Simulation summary

Sb4As2Se3 (No. 12) / r2SCAN+rVV10 / net magnetic moment: 0.00 μB per atom
BeCo2O4 (No. 62), non-spin-polarized / DFT (r2SCAN) / density: 5.61 g/cm³ / cohesive energy: 5.32 eV/atom
IrSiS (No. 14), neutral iridium vacancy, iridium chemical potential at its upper limit / r2SCANh / formation energy: 4.33 eV
MgInSnAs3 (No. 44), germanium-on-indium substitution / derived from HSE06, and from a hydrogen-like model (on r2SCAN+rVV10's band mass), and from the study of a defect (r2SCAN+rVV10, against HSE06's band edges) / formation energy of ionised Ge at the conduction-band bottom: 0.18 eV
CdIn30TcSe40S8 (No. 1) / r2SCAN+rVV10 / bulk modulus: 43 GPa
Ag3Ge5P6 (I-43m) / DFT (r2SCAN) / electronic permittivity by r2SCAN: 15.72
Nb3Cd (001) (No. 129) / DFT (r2SCAN) / surface energy: 0.79 J/m²
calcite-type AlBO3 (R-3c), F on O's site / the study of a defect (r2SCAN, against HSE06's band edges) / defect's formation energy in mid-gap, under the growth that favours it: 1.92 eV